amorphous HfO2 MIM capacitor with Pt(111) electrodes, Pt atom (bonded to 1 O at 2.02 Å and 9 Pt at 2.62 to 3.04 Å; bonded to the added O; 2.3 Å into the electrode from the electrode's outer plane) at interstitial O (2.9 Å into the electrode from the electrode's outer plane) in a stack; r2SCAN ΔSCF (remark: atoms' shifts narrowly missed their lab check; one small model of the interface; the stack has a lower, rebuilt form; includes a wider rearrangement of the stack); ΔE_B(Pt 4f) relative to the electrode-interior average without the defect 0.48 eV